DFT results

At the r2SCAN+D4 level, SrCdZnAs2 (space group P3m1) shows a minimum optical phonon frequency ω_min at the Γ point (imaginary modes negative) of 62.94 cm⁻¹.
At the GGA-PBEsol level, trigonal As2 Au1 Ba1 In1 (space group P3m1) (under uniaxial strain of +3% in the [0001] direction) shows a minimum optical phonon frequency ω_min at the Γ point (imaginary modes negative) of 38.54 cm⁻¹.
According to GGA-PBE, La2YAlO6 (space group P3m1) has a minimum optical phonon frequency ω_min at the Γ point (imaginary modes negative) of -158.5 cm⁻¹, an orientationally averaged electronic relative permittivity ε_r,∞ of 4.733, a directionally averaged long-wavelength refractive index of 2.175 and a refractive index difference n_e − n_o of -0.101.
At the GGA-PBE level, AlTaO4 (space group Cmmm) shows a minimum optical phonon frequency ω_min at the Γ point (imaginary modes negative) of 94.35 cm⁻¹, an orientationally averaged electronic relative permittivity ε_r,∞ of 4.656 and a directionally averaged long-wavelength refractive index of 2.158.
According to PET-OMat-S+D3(BJ) (machine-learned potential), trigonal ordered Ga0.5Al0.5N (space group P3m1) (under uniaxial strain of +1% in the [1-100] direction) has a minimum optical phonon frequency ω_min at the Γ point (imaginary modes negative) of 181.6 cm⁻¹.
According to GGA-PBE, tetragonal ordered Hg0.5Zn0.5Te (space group P-4m2) has a minimum optical phonon frequency ω_min at the Γ point (imaginary modes negative) of 29.65 cm⁻¹.
According to MACE-MPA-0 (machine-learned potential), Rh2CoPtAl4 (space group Cmmm) has a minimum optical phonon frequency ω_min at the Γ point (imaginary modes negative) of 92.58 cm⁻¹.
According to PET-OMat-S (machine-learned potential), trigonal ordered In0.5Al0.5N (space group P3m1) (under uniaxial strain of +2% in the [0001] direction) has a minimum optical phonon frequency ω_min at the Γ point (imaginary modes negative) of 145.0 cm⁻¹.
At the CHGNet 0.3.0 (machine-learned potential) level, indium arsenide (biaxially strained by -1.2% in the (111) plane) shows a minimum optical phonon frequency ω_min at the Γ point (imaginary modes negative) of 120.6 cm⁻¹.
According to PET-OMat-S (machine-learned potential), tetragonal Fe1 Ru1 Si2 Y2 (space group P-4m2) has a minimum optical phonon frequency ω_min at the Γ point (imaginary modes negative) of 121.6 cm⁻¹.
At the DFT-LDA level, tetragonal ordered PbZr0.5Ti0.5O2S (space group I4mm) shows a minimum optical phonon frequency ω_min at the Γ point (imaginary modes negative) of 68.69 cm⁻¹ and an orientationally averaged electronic relative permittivity ε_r,∞ of 8.213.
At the MACE-MPA-0 (machine-learned potential) level, LiFe2CuO6 (space group R32) (remark: not the ground state) shows a minimum optical phonon frequency ω_min at the Γ point (imaginary modes negative) of -224.0 cm⁻¹.